monoclinic ZrO2 [P21/c], Ti on Zr's site next to a vacancy of O, charge 0, spin 1, on the O site with 3 Zr at a mean 2.09 Å, about C1 symmetry, nucleus: O with 4 Zr at 2.13 to 2.36 Å, 4.38 Å from the atom with the most spin; hybrid DFT (HSE06); p contribution to the site's PAW-sphere spin magnetisation: 0.009 electrons
wurtzite GaN [P63mc], O on N's site next to a vacancy of N, charge +1, spin 1/2, about Cs symmetry, nucleus: N with 4 Ga at 1.94 to 1.97 Å, 1.96 Å from the atom with the most spin, mean of 2 alike; hybrid DFT (HSE06); p contribution to the site's PAW-sphere spin magnetisation: 0.013 electrons
α-alumina, complex formed by O-site C and Al-site Si (C_O–Si_Al), charge 0, spin 1/2, about C1 symmetry, nucleus: O with 3 Al at 1.88 to 1.98 Å and 1 Si at 1.92 Å, 2.66 Å from the atom with the most spin; hybrid DFT (HSE06); p contribution to the site's PAW-sphere spin magnetisation: 0.017 electrons
hafnium oxide [Pca2_1, orthorhombic], Hf-site Sc (Sc_Hf), charge +1, spin 1, about C1 symmetry, nucleus: O with 2 Hf at 2.03 to 2.13 Å and 1 Sc at 2.13 Å, 2.65 Å from the atom with the most spin; hybrid DFT (HSE06) (remark: a lower, rearranged state exists; the electron may be partly the host's own); p contribution to the site's PAW-sphere spin magnetisation: 0.062 electrons
beta-gallium oxide, complex formed by Ga-site Sn and Ga-site Zn (Sn_Ga–Zn_Ga), charge +1, spin 1/2, on the Ga site with 4 O at a mean 1.84 Å and the Ga site with 6 O at a mean 2.00 Å, about Cs symmetry, nucleus: O with 1 Zn at 2.02 Å and 2 Ga at 2.05 Å, with the most spin; hybrid DFT (HSE06); p contribution to the site's PAW-sphere spin magnetisation: 0.696 electrons
HZO [Pc, monoclinic], complex formed by Hf-site Ga and a H interstitial defect (Ga_Hf–H_i), polar orthorhombic phase, Hf and Zr in alternate (001) planes, charge -1, spin 1/2, about C1 symmetry, nucleus: O with 1 H at 1.02 Å, 2 Zr at 2.17 to 2.29 Å and 1 Hf at 2.19 Å, 2.91 Å from the atom with the most spin; hybrid DFT (HSE06) (remark: this charge is never the stable one); p contribution to the site's PAW-sphere spin magnetisation: 0.066 electrons
α-quartz silica, complex formed by Si-site B and O-site S (B_Si–S_O), charge +2, spin 1/2, about C1 symmetry, nucleus: O with 2 Si at 1.62 Å, 2.83 Å from the atom with the most spin; hybrid DFT (HSE06); p contribution to the site's PAW-sphere spin magnetisation: 0.021 electrons
bixbyite yttrium oxide, complex formed by Y-site Al and Y-site Ge (Al_Y–Ge_Y), charge 0, spin 1/2, on the Y site with 6 O at a mean 2.28 Å and the Y site with 6 O at a mean 2.28 Å, about C1 symmetry, nucleus: O with 1 Ge at 1.86 Å and 3 Y at 2.36 to 2.47 Å, 1.86 Å from the atom with the most spin; hybrid DFT (HSE06) (remark: this charge is never the stable one); p contribution to the site's PAW-sphere spin magnetisation: 0.048 electrons
aluminum nitride, complex formed by Al-site Ga and N-site O (Ga_Al–O_N), charge 0, spin 1/2, about Cs symmetry, nucleus: N with 3 Al at 1.87 to 1.89 Å and 1 Ga at 1.96 Å, 1.96 Å from the atom with the most spin, mean of 2 alike; hybrid DFT (HSE06) (remark: this charge is never the stable one); p contribution to the site's PAW-sphere spin magnetisation: 0.029 electrons
hexagonal lanthanum oxide, La-site Zn (Zn_La), charge 0, spin 1/2, about Cs symmetry, nucleus: O with 1 Zn at 2.01 Å and 3 La at 2.43 to 2.53 Å, 3.11 Å from the atom with the most spin, mean of 2 alike; hybrid DFT (HSE06) (remark: a lower, rearranged state exists); p contribution to the site's PAW-sphere spin magnetisation: 0.025 electrons
h-BN [P63/mmc], B on N's site next to B on N's site, at the measured lattice, charge +1, spin 1/2, about Cs symmetry, nucleus: N with 3 B at 1.45 Å, 3.56 Å from the atom with the most spin, mean of 2 alike; hybrid DFT (HSE06); p contribution to the site's PAW-sphere spin magnetisation: 0.021 electrons
ZrSiO4 [I41/amd], P on Si's site next to a vacancy of O, charge 0, spin 1/2, about Cs symmetry, nucleus: O with 1 Si at 1.63 Å and 2 Zr at 2.16 to 2.19 Å, 2.16 Å from the atom with the most spin; hybrid DFT (HSE06); p contribution to the site's PAW-sphere spin magnetisation: -0.009 electrons
InGaZnO4 [P2/m], Co on Ga's site, Ga and Zn ordered in rows, charge -1, spin 3/2, about Cs symmetry, nucleus: O with 1 Ga at 1.85 Å, 2 Zn at 1.96 Å and 1 Co at 2.26 Å, 2.26 Å from the atom with the most spin; hybrid DFT (HSE06); p contribution to the site's PAW-sphere spin magnetisation: 0.025 electrons
anatase (titanium dioxide), complex formed by Ti-site Mg and O-site N (Mg_Ti–N_O), charge 0, spin 1/2, about Cs symmetry, nucleus: O with 3 Ti at 1.91 to 1.99 Å, 2.69 Å from the atom with the most spin, mean of 2 alike; hybrid DFT (HSE06); p contribution to the site's PAW-sphere spin magnetisation: 0.013 electrons